InAl4As4Sb (space group R3m) by PET-OMAD-S+D3(BJ) (machine-learned potential) => bulk elastic modulus 64 GPa
Ca2PdH4 (space group I4/mmm) by PBEsol => bulk elastic modulus 53 GPa